Calculations on the second activated complex formed as HF splits the indium–arsenic bond of In(OH)$_2$(H$_2$O)-AsH$_2$ (a cluster mimicking InAs) in aqueous solution (2 further explicit waters, etchant at 1 mol/L, a path on which the metal first binds the new group; at this point: 2 H transfers) with B3LYP-D4/C-PCM yield a In-As distance (bond to the leaving group) of 2.587 Å and a magnitude of the imaginary frequency of 1009 cm-1.

Calculations on INT-2 in the H$_2$O$_2$-driven aqueous oxidation of the In-As bond of In(OH)$_2$(H$_2$O)-AsH$_2$ representing InAs (no further explicit waters, etchant at 1 mol/L, multistep oxidation; at this point: with the bond whole and no new group other than water on the metal after the oxidant has split) with B3LYP-D4/C-PCM yield a In-As distance (bond to the leaving group) of 2.690 Å.